We ran r2SCAN on CuBSe2 (space group C2/m) and found that its small-sphere absorption in water over the 400–700 nm range is 21 μm²/μm³ and its small-sphere absorption in water over the 700–1350 nm range is 10 μm²/μm³.
We ran r²SCAN+rVV10 on (O2)Zn2F6 (space group P2/c) and found that its D(EF) is 0.13 per eV per atom.
When monoclinic potassium thallium manganese bromide KTlMn₂Br₆ (space group C2/c) is calculated with r²SCAN+U+rVV10, the mean Mn spin moment together with the spin it induces in its surroundings is 5 μ_B.
We ran r²SCAN+rVV10 on monoclinic C₄H₁₀ClNO₃ (space group P2₁) and found that its CBM effective mass is 4.50 m0.
We ran r2SCAN on tetragonal strontium rhodium indium antimonide Sr₂Rh₄InSb₃ (space group P4̄m2) and found that its saturation magnetization is 0.031 T and its spin polarisation P(EF) is 7 %.
We ran r2SCAN on cubic intermetallic La₅Ir₃In₂ (space group I2₁3) and found that its single-crystal elastic constant C11 is 104 GPa, its single-crystal elastic constant C12 is 55.3 GPa and its single-crystal elastic constant C44 is 13.5 GPa.
We ran r2SCAN on monoclinic barium actinium iridium oxide Ba₄AcIr₃O₁₂ (space group C2/m) and found that its n(Ba 5p) per atom summed over filled states is 5.9, its centre of gravity of the occupied Ba 5p states with respect to the top of the valence band is -12.41 eV, its n(Ac 6d) per atom summed over filled states is 1.2, its centre of gravity of the occupied Ac 6d states with respect to the top of the valence band is -3.51 eV, its n(Ac 5f) per atom summed over filled states is 0.6 and its centre of gravity of the occupied Ac 5f states with respect to the top of the valence band is -2.88 eV.
We ran r²SCAN+rVV10 on tetragonal magnesium tin selenide Mg₃SnSe₄ (space group I4̄2m) and found that its density-of-states mass of conduction electrons is 0.97 m0, its effective DOS Nc (T = 300 K) is 2.4e+19 cm^-3, its energy separation to the next conduction band is 0.00 eV, its effective mass of a hole (m*h) is 0.84 m0, its valence-band density-of-states effective mass is 3.8 m0 and its 300 K effective density of valence-band states NV is 1.9e+20 cm^-3.
We ran r²SCAN+rVV10 on monoclinic platinum iridium telluride PtIr₂Te₆ (space group C2/m) and found that its total DOS at the Fermi energy calculated with SOC is 0.33 per eV per atom.
We ran r2SCAN on trigonal CsAm(SO₄)₂ (space group P3̄) and found that its n(S 3p) per atom summed over filled states is 1.2, its centre of gravity of the occupied S 3p states with respect to the top of the valence band is -7.61 eV, its n(O 2p) per atom summed over filled states is 4.8 and its centre of gravity of the occupied O 2p states with respect to the top of the valence band is -4.28 eV.
We ran r2SCAN on rhombohedral La₂NSe (space group R3m) and found that its Re(ε) at 633 nm is 2.7 and its ε2 at 633 nm is 4.5.
When monoclinic potassium cerium chloride KCe₂Cl₆ (space group C2/c) is calculated with r²SCAN+U, the enthalpy of formation is -2.5 eV per atom.
We ran r2SCAN on orthorhombic intermetallic CaYNi₂ (space group Amm2) and found that its closest Ni–Ni contact distance is 2.35 angstrom, its dNN(Y–Ni) is 2.82 angstrom and its dNN(Ca–Ni) is 2.97 angstrom.
We ran r2SCAN on tetragonal radium copper oxide RaCu₂O₄ (space group I4₁/a) and found that its mean atomic volume is 14 Å³ per atom.
We ran r2SCAN on Sc5RhAu4 (space group P4/mmm) and found that its avg. Bader charge (Sc) is 1.64 e, its avg. Bader charge (Rh) is -1.69 e and its avg. Bader charge (Au) is -1.63 e.
We ran r2SCAN on tetragonal intermetallic Ti₄MoGa₃ (space group I4/mmm) and found that its enthalpy of formation is -0.5 eV per atom.